{"formula": "rubidium aluminate", "sg": "No. 227", "xc": "DFT (r2SCAN)", "single-crystal elastic constant C11 [GPa]": 128, "single-crystal elastic constant C12 [GPa]": 87.2, "single-crystal elastic constant C44 [GPa]": 81.1}
{"formula": "Ba₂Cu₂FeF₁₂", "sg": "No. 2", "xc": "r2SCAN+U", "single-crystal elastic constant C11 [GPa]": 94.8, "single-crystal elastic constant C12 [GPa]": 53.2, "single-crystal elastic constant C13 [GPa]": 47.3, "single-crystal elastic constant C22 [GPa]": 114, "single-crystal elastic constant C23 [GPa]": 48.0, "single-crystal elastic constant C33 [GPa]": 85.1}
{"formula": "Sr2P4O12·6H2O", "sg": "P-1", "xc": "DFT (r2SCAN)", "single-crystal elastic constant C45 [GPa]": 1.3, "single-crystal elastic constant C46 [GPa]": 2.1, "single-crystal elastic constant C56 [GPa]": -3.0}
{"formula": "Ca₅YSe₆", "sg": "No. 12", "xc": "r2SCAN+rVV10", "single-crystal elastic constant C44 [GPa]": 50.6, "single-crystal elastic constant C55 [GPa]": 50.2, "single-crystal elastic constant C66 [GPa]": 40.2, "single-crystal elastic constant C15 [GPa]": -14.1, "single-crystal elastic constant C25 [GPa]": 14.6, "single-crystal elastic constant C35 [GPa]": 0.2}
{"formula": "β-rhenium(IV) chloride", "sg": "No. 13", "xc": "r2SCAN+rVV10", "single-crystal elastic constant C11 [GPa]": 71.3, "single-crystal elastic constant C12 [GPa]": 8.9, "single-crystal elastic constant C13 [GPa]": 10.4, "single-crystal elastic constant C22 [GPa]": 23.9, "single-crystal elastic constant C23 [GPa]": 7.0, "single-crystal elastic constant C33 [GPa]": 26.6}
{"formula": "SrMgAu", "sg": "No. 62", "xc": "DFT (r2SCAN)", "single-crystal elastic constant C11 [GPa]": 69.7, "single-crystal elastic constant C12 [GPa]": 38.9, "single-crystal elastic constant C13 [GPa]": 28.0, "single-crystal elastic constant C22 [GPa]": 64.5, "single-crystal elastic constant C23 [GPa]": 39.3, "single-crystal elastic constant C33 [GPa]": 55.1}
{"formula": "V₂MoFe", "sg": "No. 225", "xc": "DFT (r2SCAN)", "single-crystal elastic constant C11 [GPa]": 328, "single-crystal elastic constant C12 [GPa]": 83.3, "single-crystal elastic constant C44 [GPa]": 89.9}
{"formula": "Hf₂Pd₉Sn", "sg": "No. 123", "xc": "DFT (r2SCAN)", "single-crystal elastic constant C11 [GPa]": 269, "single-crystal elastic constant C12 [GPa]": 143, "single-crystal elastic constant C13 [GPa]": 141, "single-crystal elastic constant C33 [GPa]": 262, "single-crystal elastic constant C44 [GPa]": 97.8, "single-crystal elastic constant C66 [GPa]": 102}
{"formula": "C4H4BaO6", "sg": "P212121", "xc": "r2SCAN+rVV10", "single-crystal elastic constant C11 [GPa]": 93.8, "single-crystal elastic constant C12 [GPa]": 39.4, "single-crystal elastic constant C13 [GPa]": 33.0, "single-crystal elastic constant C22 [GPa]": 65.2, "single-crystal elastic constant C23 [GPa]": 30.7, "single-crystal elastic constant C33 [GPa]": 49.5}
{"formula": "AgNi₂F₆", "sg": "No. 2", "xc": "r2SCAN+U", "single-crystal elastic constant C45 [GPa]": 0.8, "single-crystal elastic constant C46 [GPa]": -0.6, "single-crystal elastic constant C56 [GPa]": 0.5}
{"formula": "Zr₂IrZn", "sg": "No. 11", "xc": "DFT (r2SCAN)", "single-crystal elastic constant C46 [GPa]": 7.6}
{"formula": "Gd₂MoO₆", "sg": "No. 142", "xc": "DFT (r2SCAN)", "single-crystal elastic constant C11 [GPa]": 198, "single-crystal elastic constant C12 [GPa]": 64.4, "single-crystal elastic constant C13 [GPa]": 80.1, "single-crystal elastic constant C33 [GPa]": 240, "single-crystal elastic constant C44 [GPa]": 38.0, "single-crystal elastic constant C66 [GPa]": 42.4}
{"formula": "Hf2GaC", "sg": "R3m", "xc": "DFT (r2SCAN)", "single-crystal elastic constant C11 [GPa]": 309, "single-crystal elastic constant C12 [GPa]": 75.6, "single-crystal elastic constant C13 [GPa]": 68.0, "single-crystal elastic constant C33 [GPa]": 276, "single-crystal elastic constant C44 [GPa]": 89.8, "single-crystal elastic constant C14 [GPa]": -1.6}
{"formula": "Co(C₄H₆N₈)(N₃)₂", "sg": "No. 2", "xc": "r2SCAN+rVV10", "single-crystal elastic constant C45 [GPa]": 2.1, "single-crystal elastic constant C46 [GPa]": 3.4, "single-crystal elastic constant C56 [GPa]": 1.1}
{"formula": "AgAu₆", "sg": "No. 148", "xc": "DFT (r2SCAN)", "remark": "elastically unstable", "single-crystal elastic constant C15 [GPa]": 22.9}
{"formula": "Cr₃Sb(PO₄)₄", "sg": "No. 6", "xc": "r2SCAN+U", "single-crystal elastic constant C44 [GPa]": 48.4, "single-crystal elastic constant C55 [GPa]": 40.5, "single-crystal elastic constant C66 [GPa]": 42.9, "single-crystal elastic constant C15 [GPa]": 7.7, "single-crystal elastic constant C25 [GPa]": -16.3, "single-crystal elastic constant C35 [GPa]": 35.6}
{"formula": "Y6CN2", "sg": "C2/m", "xc": "r2SCAN+rVV10", "single-crystal elastic constant C46 [GPa]": 25.4}
{"formula": "SrAg₂SiSeS₃", "sg": "No. 1", "xc": "DFT (r2SCAN)", "single-crystal elastic constant C11 [GPa]": 74.2, "single-crystal elastic constant C12 [GPa]": 44.1, "single-crystal elastic constant C13 [GPa]": 30.7, "single-crystal elastic constant C22 [GPa]": 94.1, "single-crystal elastic constant C23 [GPa]": 35.5, "single-crystal elastic constant C33 [GPa]": 62.6}
{"formula": "AgAuTe₂S₂", "sg": "No. 13", "xc": "r2SCAN+rVV10", "single-crystal elastic constant C44 [GPa]": 18.9, "single-crystal elastic constant C55 [GPa]": 27.0, "single-crystal elastic constant C66 [GPa]": 20.7, "single-crystal elastic constant C15 [GPa]": -0.3, "single-crystal elastic constant C25 [GPa]": -6.4, "single-crystal elastic constant C35 [GPa]": 2.9}
{"formula": "Sr₂RhIrO₈", "sg": "No. 2", "xc": "DFT (r2SCAN)", "single-crystal elastic constant C44 [GPa]": 50.2, "single-crystal elastic constant C55 [GPa]": 34.4, "single-crystal elastic constant C66 [GPa]": 45.9, "single-crystal elastic constant C14 [GPa]": 4.6, "single-crystal elastic constant C15 [GPa]": -0.6, "single-crystal elastic constant C16 [GPa]": 17.4}
{"formula": "NiPdZn₄", "sg": "No. 12", "xc": "DFT (r2SCAN)", "single-crystal elastic constant C44 [GPa]": 79.1, "single-crystal elastic constant C55 [GPa]": 43.0, "single-crystal elastic constant C66 [GPa]": 80.0, "single-crystal elastic constant C15 [GPa]": 11.9, "single-crystal elastic constant C25 [GPa]": 6.3, "single-crystal elastic constant C35 [GPa]": -18.9}
{"formula": "Na₂Y(CO₃)₂(OH)", "sg": "No. 15", "xc": "r2SCAN+rVV10", "single-crystal elastic constant C46 [GPa]": 3.1}
{"formula": "CaAg₃In₂", "sg": "No. 12", "xc": "DFT (r2SCAN)", "single-crystal elastic constant C46 [GPa]": -7.7}
{"formula": "Pb₂O(SeO₄)", "sg": "No. 12", "xc": "DFT (r2SCAN)", "single-crystal elastic constant C11 [GPa]": 83.9, "single-crystal elastic constant C12 [GPa]": 36.1, "single-crystal elastic constant C13 [GPa]": 22.2, "single-crystal elastic constant C22 [GPa]": 82.2, "single-crystal elastic constant C23 [GPa]": 16.9, "single-crystal elastic constant C33 [GPa]": 73.4}
{"formula": "ScMgHfAg", "sg": "No. 99", "xc": "DFT (r2SCAN)", "single-crystal elastic constant C11 [GPa]": 134, "single-crystal elastic constant C12 [GPa]": 31.0, "single-crystal elastic constant C13 [GPa]": 57.2, "single-crystal elastic constant C33 [GPa]": 107, "single-crystal elastic constant C44 [GPa]": 52.2, "single-crystal elastic constant C66 [GPa]": 22.2}
{"formula": "CaBiCuS3", "sg": "P21/m", "xc": "DFT (r2SCAN)", "single-crystal elastic constant C11 [GPa]": 80.3, "single-crystal elastic constant C12 [GPa]": 35.4, "single-crystal elastic constant C13 [GPa]": 49.8, "single-crystal elastic constant C22 [GPa]": 124, "single-crystal elastic constant C23 [GPa]": 31.7, "single-crystal elastic constant C33 [GPa]": 90.3}
{"formula": "La₃SbTe₂", "sg": "No. 15", "xc": "r2SCAN+rVV10", "single-crystal elastic constant C11 [GPa]": 97.9, "single-crystal elastic constant C12 [GPa]": 31.1, "single-crystal elastic constant C13 [GPa]": 48.2, "single-crystal elastic constant C22 [GPa]": 99.2, "single-crystal elastic constant C23 [GPa]": 48.6, "single-crystal elastic constant C33 [GPa]": 82.0}
{"formula": "ThTe2I2", "sg": "C2/m", "xc": "r2SCAN+rVV10", "single-crystal elastic constant C46 [GPa]": -0.4}
{"formula": "BaCa₂Zn₂", "sg": "No. 65", "xc": "DFT (r2SCAN)", "single-crystal elastic constant C11 [GPa]": 36.5, "single-crystal elastic constant C12 [GPa]": 18.6, "single-crystal elastic constant C13 [GPa]": 21.6, "single-crystal elastic constant C22 [GPa]": 28.3, "single-crystal elastic constant C23 [GPa]": 14.8, "single-crystal elastic constant C33 [GPa]": 29.0}
{"formula": "Rb₃AgSe₂", "sg": "No. 167", "xc": "r2SCAN+rVV10", "single-crystal elastic constant C11 [GPa]": 24.3, "single-crystal elastic constant C12 [GPa]": 14.3, "single-crystal elastic constant C13 [GPa]": 13.4, "single-crystal elastic constant C33 [GPa]": 34.1, "single-crystal elastic constant C44 [GPa]": 6.1, "single-crystal elastic constant C14 [GPa]": 0.4}
{"formula": "Na₂RuO₃", "sg": "No. 15", "xc": "DFT (r2SCAN)", "single-crystal elastic constant C11 [GPa]": 224, "single-crystal elastic constant C12 [GPa]": 72.5, "single-crystal elastic constant C13 [GPa]": 55.3, "single-crystal elastic constant C22 [GPa]": 235, "single-crystal elastic constant C23 [GPa]": 49.8, "single-crystal elastic constant C33 [GPa]": 166}
{"formula": "BaSrCuO₃", "sg": "No. 44", "xc": "DFT (r2SCAN)", "single-crystal elastic constant C44 [GPa]": 57.7, "single-crystal elastic constant C55 [GPa]": 36.8, "single-crystal elastic constant C66 [GPa]": 47.5}